derived from HSE06, and from the study of self-trapping (r²SCAN, with the carrier's self-interaction removed), with any spin-orbit correction gives Hf3O3N2 (space group Cmcm) a computed band gap, with any spin-orbit shift, less the depth of the self-trapped electron's level of 3.93 eV.

derived from HSE06, and from the study of self-trapping (r²SCAN, with the carrier's self-interaction removed), with any spin-orbit correction predicts that monoclinic SrZrGeO5 (space group C2/c) has a computed band gap, with any spin-orbit shift, less the depth of the self-trapped electron's level of 3.50 eV.

derived from HSE06, and from the study of self-trapping (r²SCAN, with the carrier's self-interaction removed), with any spin-orbit correction gives cubic Ba2SrTeO6 (space group Fm-3m) a computed band gap, with any spin-orbit shift, less the depth of the self-trapped electron's level of 3.01 eV.

derived from HSE06, and from the study of self-trapping (r²SCAN, with the carrier's self-interaction removed), with any spin-orbit correction gives tetragonal HfGeO4 (space group I4_1/a) a computed band gap, with any spin-orbit shift, less the depth of the self-trapped electron's level of 4.15 eV.

derived from HSE06, and from the study of self-trapping (r²SCAN, with the carrier's self-interaction removed), with any spin-orbit correction predicts that rhombohedral magnesium zirconium oxide MgZrO3 (space group R3c) has a computed band gap, with any spin-orbit shift, less the depth of the self-trapped electron's level of 5.12 eV.

derived from HSE06, and from the study of self-trapping (r²SCAN, with the carrier's self-interaction removed), with any spin-orbit correction gives reidite (ZrSiO4) (space group I4_1/a) a computed band gap, with any spin-orbit shift, less the depth of the self-trapped electron's level of 4.40 eV.

derived from HSE06, and from the study of self-trapping (r²SCAN, with the carrier's self-interaction removed), with any spin-orbit correction gives monoclinic calcium vanadium oxide CaV2O6 (space group C2/m) a computed band gap, with any spin-orbit shift, less the depth of the self-trapped electron's level of 3.12 eV.

derived from HSE06, and from the study of self-trapping (r²SCAN, with the carrier's self-interaction removed), with any spin-orbit correction predicts that ferroelectric LiTaO3 has a computed band gap, with any spin-orbit shift, less the depth of the self-trapped electron's level of 4.40 eV.

derived from HSE06, and from the study of self-trapping (r²SCAN, with the carrier's self-interaction removed), with any spin-orbit correction gives trigonal LaTiSbO6 (space group P312) a computed band gap, with any spin-orbit shift, less the depth of the self-trapped electron's level of 3.50 eV.

derived from HSE06, and from the study of self-trapping (r²SCAN, with the carrier's self-interaction removed), with any spin-orbit correction gives Al4TiO8 (space group C2/m) a computed band gap, with any spin-orbit shift, less the depth of the self-trapped electron's level of 2.75 eV.

derived from HSE06, and from the study of self-trapping (r²SCAN, with the carrier's self-interaction removed), with any spin-orbit correction gives tetragonal lithium calcium titanium oxide Li2CaTiO4 (space group I-42m) a computed band gap, with any spin-orbit shift, less the depth of the self-trapped electron's level of 4.29 eV.

derived from HSE06, and from the study of self-trapping (r²SCAN+rVV10, with the carrier's self-interaction removed), with any spin-orbit correction gives orthorhombic Bi2O2(SO3) (space group Aem2) a computed band gap, with any spin-orbit shift, less the depth of the self-trapped electron's level of 1.71 eV.

derived from HSE06, and from the study of self-trapping (r²SCAN, with the carrier's self-interaction removed), with any spin-orbit correction predicts that monoclinic zirconium tin oxide ZrSnO4 (space group P2/c) has a computed band gap, with any spin-orbit shift, less the depth of the self-trapped electron's level of 3.84 eV.

derived from HSE06, and from the study of self-trapping (r²SCAN, with the carrier's self-interaction removed), with any spin-orbit correction predicts that Bi2TiO5 (space group Cmc21) has a computed band gap, with any spin-orbit shift, less the depth of the self-trapped electron's level of 2.73 eV.

derived from HSE06, and from the study of self-trapping (r²SCAN, with the carrier's self-interaction removed), with any spin-orbit correction gives YBiO3 (space group R3c) a computed band gap, with any spin-orbit shift, less the depth of the self-trapped electron's level of 1.42 eV.

derived from HSE06, and from the study of self-trapping (r²SCAN, with the carrier's self-interaction removed), with any spin-orbit correction gives rhombohedral magnesium zinc titanium oxide MgZnTi2O6 (space group R3) a computed band gap, with any spin-orbit shift, less the depth of the self-trapped electron's level of 3.53 eV.

derived from HSE06, and from the study of self-trapping (r²SCAN, with the carrier's self-interaction removed), with any spin-orbit correction predicts that tetragonal SrMoO4 has a computed band gap, with any spin-orbit shift, less the depth of the self-trapped electron's level of 3.48 eV.

derived from HSE06, and from the study of self-trapping (r²SCAN, with the carrier's self-interaction removed), with any spin-orbit correction gives Ba2ZnWO6 (space group Fm-3m) a computed band gap, with any spin-orbit shift, less the depth of the self-trapped electron's level of 3.14 eV.

derived from HSE06, and from the study of self-trapping (r²SCAN, with the carrier's self-interaction removed), with any spin-orbit correction gives monoclinic lead zirconium oxide PbZrO4 (space group P2/c) a computed band gap, with any spin-orbit shift, less the depth of the self-trapped electron's level of 2.11 eV.

derived from HSE06, and from the study of self-trapping (r²SCAN, with the carrier's self-interaction removed), with any spin-orbit correction predicts that orthorhombic scandium titanium oxide Sc2TiO5 (space group Cmc2_1) has a computed band gap, with any spin-orbit shift, less the depth of the self-trapped electron's level of 3.60 eV.

derived from HSE06, and from the study of self-trapping (r²SCAN, with the carrier's self-interaction removed), with any spin-orbit correction predicts that monoclinic barium tin sulfide Ba2Sn3S8 (space group Pc) has a computed band gap, with any spin-orbit shift, less the depth of the self-trapped electron's level of 1.08 eV.

derived from HSE06, and from the study of self-trapping (r²SCAN, with the carrier's self-interaction removed), with any spin-orbit correction gives orthorhombic GeSi7O16 (space group Immm) a computed band gap, with any spin-orbit shift, less the depth of the self-trapped electron's level of 4.08 eV.

derived from HSE06, and from the study of self-trapping (r²SCAN, with the carrier's self-interaction removed), with any spin-orbit correction gives zircon-type YVO4 a computed band gap, with any spin-orbit shift, less the depth of the self-trapped electron's level of 3.21 eV.

derived from HSE06, and from the study of self-trapping (r²SCAN, with the carrier's self-interaction removed), with any spin-orbit correction predicts that α-Mg2V2O7 has a computed band gap, with any spin-orbit shift, less the depth of the self-trapped electron's level of 3.01 eV.

derived from HSE06, and from the study of self-trapping (r²SCAN, with the carrier's self-interaction removed), with any spin-orbit correction predicts that monoclinic indium niobium oxide InNbO4 (space group P2/c) has a computed band gap, with any spin-orbit shift, less the depth of the self-trapped electron's level of 4.03 eV.

derived from HSE06, and from the study of self-trapping (r²SCAN, with the carrier's self-interaction removed), with any spin-orbit correction predicts that andalusite-type Al2GeO5 has a computed band gap, with any spin-orbit shift, less the depth of the self-trapped electron's level of 2.91 eV.

derived from HSE06, and from the study of self-trapping (r²SCAN, with the carrier's self-interaction removed), with any spin-orbit correction gives monoclinic BiTeO4 (space group Cc) a computed band gap, with any spin-orbit shift, less the depth of the self-trapped electron's level of 1.52 eV.

derived from HSE06, and from the study of self-trapping (r²SCAN, with the carrier's self-interaction removed), with any spin-orbit correction predicts that orthorhombic barium vanadium oxide BaV2O6 (space group C222) has a computed band gap, with any spin-orbit shift, less the depth of the self-trapped electron's level of 2.74 eV.

derived from HSE06, and from the study of self-trapping (r²SCAN, with the carrier's self-interaction removed), with any spin-orbit correction predicts that wolframite-type ScTaO4 has a computed band gap, with any spin-orbit shift, less the depth of the self-trapped electron's level of 4.61 eV.

derived from HSE06, and from the study of self-trapping (r²SCAN, with the carrier's self-interaction removed), with any spin-orbit correction predicts that triclinic Ca2ZrTiSi2O10 (space group P-1) has a computed band gap, with any spin-orbit shift, less the depth of the self-trapped electron's level of 3.18 eV.

derived from HSE06, and from the study of self-trapping (r²SCAN, with the carrier's self-interaction removed), with any spin-orbit correction gives monoclinic ZrNbO4F (space group Cc) a computed band gap, with any spin-orbit shift, less the depth of the self-trapped electron's level of 3.53 eV.

derived from HSE06, and from the study of self-trapping (r²SCAN, with the carrier's self-interaction removed), with any spin-orbit correction gives orthorhombic bismuth zirconium oxide Bi4Zr3O12 (space group Ccc2) a computed band gap, with any spin-orbit shift, less the depth of the self-trapped electron's level of 2.02 eV.